First-principles data

Crystal & Space group & System & Theory & Remark & Result \\
\hline
rock-salt HfN & Fm-3m & averaged over orientations, single crystal with fully diffuse surfaces & r²SCAN + a Boltzmann size-effect model & not checked against measurements; its bulk resistivity comes from a calculation that missed its lab check & resistivity at 295 K for a film thickness of 5 nm 21.7 micro-ohm cm; resistivity at 295 K for a film thickness of 10 nm 18.3 micro-ohm cm; resistivity at 295 K for a film thickness of 20 nm 16.7 micro-ohm cm; resistivity at 295 K for a film thickness of 50 nm 15.9 micro-ohm cm \\
LuRu & Pm-3m & (111) top surface, current along [10-1], single crystal with fully diffuse surfaces & r²SCAN + a Boltzmann size-effect model & not checked against measurements; its bulk resistivity comes from a calculation that missed its lab check & resistivity at 295 K for a film thickness of 5 nm 16.0 micro-ohm cm; resistivity at 295 K for a film thickness of 10 nm 11.6 micro-ohm cm; resistivity at 295 K for a film thickness of 20 nm 9.18 micro-ohm cm \\
AuCu3-type Sn$_{3}$Y & - & (111) surface orientation, in-plane transport direction orthogonal to [10$\bar{1}$], no grain boundaries, purely diffuse surface scattering & r²SCAN + a Boltzmann size-effect model & not checked against measurements; its bulk resistivity comes from a calculation that missed its lab check; the phonons aren't converged & resistivity at 295 K for a film thickness of 5 nm 35.8 micro-ohm cm; resistivity at 295 K for a film thickness of 10 nm 31.8 micro-ohm cm; resistivity at 295 K for a film thickness of 20 nm 29.8 micro-ohm cm \\
Ni$_{2}$Si$_{2}$Y & I4/mmm, #139 & J ∥ [100] on (001), single crystal, Fuchs-Sondheimer-type diffuse surfaces with p = 0 & r²SCAN + a Boltzmann size-effect model & not checked against measurements; its bulk resistivity comes from a calculation that missed its lab check & resistivity at 295 K for a film thickness of 5 nm 32.7 micro-ohm cm; resistivity at 295 K for a film thickness of 10 nm 27.3 micro-ohm cm; resistivity at 295 K for a film thickness of 20 nm 24.2 micro-ohm cm \\
Ca2MgPt2 & Immm & averaged over orientations, single crystal with fully diffuse surfaces & r²SCAN with spin–orbit coupling + a Boltzmann size-effect model & not checked against measurements; its bulk resistivity comes from a calculation that missed its lab check & resistivity at 295 K for a film thickness of 5 nm 28.0 micro-ohm cm; resistivity at 295 K for a film thickness of 10 nm 20.3 micro-ohm cm; resistivity at 295 K for a film thickness of 20 nm 16.1 micro-ohm cm; resistivity at 295 K for a film thickness of 50 nm 13.6 micro-ohm cm \\
Ag$_{2}$AlSc & Fm$\bar{3}$m, #225 & orientation-averaged, single crystal, diffuse surface scattering (p = 0) & PBEsol + a Boltzmann size-effect model & not checked against measurements; its bulk resistivity comes from a calculation that missed its lab check & resistivity at 295 K for a film thickness of 5 nm 31.7 micro-ohm cm; resistivity at 295 K for a film thickness of 10 nm 24.7 micro-ohm cm; resistivity at 295 K for a film thickness of 20 nm 21.0 micro-ohm cm; resistivity at 295 K for a film thickness of 50 nm 19.0 micro-ohm cm \\
L12 Rh$_{3}$Ta & - & J ∥ [001] on (110), single crystal, Fuchs-Sondheimer-type diffuse surfaces with p = 0 & r²SCAN + a Boltzmann size-effect model & not checked against measurements; its bulk resistivity comes from a calculation that missed its lab check & resistivity at 295 K for a film thickness of 5 nm 16.4 micro-ohm cm; resistivity at 295 K for a film thickness of 10 nm 12.7 micro-ohm cm; resistivity at 295 K for a film thickness of 20 nm 10.5 micro-ohm cm \\
rutile IrO$_{2}$ & - & (100) surface orientation, in-plane transport direction orthogonal to [001], no grain boundaries, purely diffuse surface scattering & r²SCAN + a Boltzmann size-effect model & not checked against measurements; its bulk resistivity comes from a calculation that missed its lab check & resistivity at 295 K for a film thickness of 5 nm 18.5 micro-ohm cm; resistivity at 295 K for a film thickness of 10 nm 13.3 micro-ohm cm; resistivity at 295 K for a film thickness of 20 nm 10.3 micro-ohm cm \\
LuGe2 & Cmcm & (101) top surface, current in that plane and perpendicular to [10-1], single crystal with fully diffuse surfaces & r²SCAN + a Boltzmann size-effect model & not checked against measurements; its bulk resistivity comes from a calculation that missed its lab check & resistivity at 295 K for a film thickness of 5 nm 74.2 micro-ohm cm; resistivity at 295 K for a film thickness of 10 nm 59.5 micro-ohm cm; resistivity at 295 K for a film thickness of 20 nm 52.4 micro-ohm cm \\
B2 AuZn & - & J ∥ [100] on (001), single crystal, Fuchs-Sondheimer-type diffuse surfaces with p = 0 & r²SCAN + a Boltzmann size-effect model & not checked against measurements; its bulk resistivity comes from a calculation that missed its lab check; the phonons aren't converged; the lattice has imaginary phonons at 295 K in one or more functionals & resistivity at 295 K for a film thickness of 5 nm 21.1 micro-ohm cm; resistivity at 295 K for a film thickness of 10 nm 15.9 micro-ohm cm; resistivity at 295 K for a film thickness of 20 nm 13.1 micro-ohm cm \\
C49 Si$_{2}$Ti & - & (110) surface orientation, in-plane transport direction orthogonal to [001], no grain boundaries, purely diffuse surface scattering & r²SCAN + a Boltzmann size-effect model & not checked against measurements; its bulk resistivity comes from a calculation that missed its lab check & resistivity at 295 K for a film thickness of 5 nm 75.8 micro-ohm cm; resistivity at 295 K for a film thickness of 10 nm 56.6 micro-ohm cm; resistivity at 295 K for a film thickness of 20 nm 46.0 micro-ohm cm \\
MnP-type NiSi & Pnma, #62 & (100) surface orientation, in-plane transport direction orthogonal to [010], no grain boundaries, purely diffuse surface scattering & r²SCAN + a Boltzmann size-effect model & not checked against measurements; its bulk resistivity comes from a calculation that missed its lab check & resistivity at 295 K for a film thickness of 5 nm 16.6 micro-ohm cm; resistivity at 295 K for a film thickness of 10 nm 13.5 micro-ohm cm; resistivity at 295 K for a film thickness of 20 nm 11.7 micro-ohm cm \\
beta-MoB & Cmcm & averaged over orientations, single crystal with fully diffuse surfaces & PBEsol + a Boltzmann size-effect model & not checked against measurements; its bulk resistivity comes from a calculation that missed its lab check & resistivity at 295 K for a film thickness of 5 nm 19.9 micro-ohm cm; resistivity at 295 K for a film thickness of 10 nm 16.2 micro-ohm cm; resistivity at 295 K for a film thickness of 20 nm 14.3 micro-ohm cm; resistivity at 295 K for a film thickness of 50 nm 13.2 micro-ohm cm \\
PbPt & P6$_{3}$/mmc, #194 & J ∥ [11$\bar{2}$0] on (0001), single crystal, Fuchs-Sondheimer-type diffuse surfaces with p = 0 & r²SCAN + a Boltzmann size-effect model & not checked against measurements; its bulk resistivity comes from a calculation that missed its lab check & resistivity at 295 K for a film thickness of 5 nm 22.5 micro-ohm cm; resistivity at 295 K for a film thickness of 10 nm 17.9 micro-ohm cm; resistivity at 295 K for a film thickness of 20 nm 15.7 micro-ohm cm \\
Heusler AlNi$_{2}$Sc & - & (001) surface orientation, in-plane transport direction orthogonal to [110], no grain boundaries, purely diffuse surface scattering & r²SCAN + a Boltzmann size-effect model & not checked against measurements; its bulk resistivity comes from a calculation that missed its lab check & resistivity at 295 K for a film thickness of 5 nm 17.4 micro-ohm cm; resistivity at 295 K for a film thickness of 10 nm 15.5 micro-ohm cm; resistivity at 295 K for a film thickness of 20 nm 14.5 micro-ohm cm \\
Li2PtIn & F-43m & averaged over orientations, single crystal with fully diffuse surfaces & RPBE + a Boltzmann size-effect model & not checked against measurements; its bulk resistivity comes from a calculation that missed its lab check & resistivity at 295 K for a film thickness of 5 nm 19.8 micro-ohm cm; resistivity at 295 K for a film thickness of 10 nm 15.3 micro-ohm cm; resistivity at 295 K for a film thickness of 20 nm 12.8 micro-ohm cm; resistivity at 295 K for a film thickness of 50 nm 11.4 micro-ohm cm \\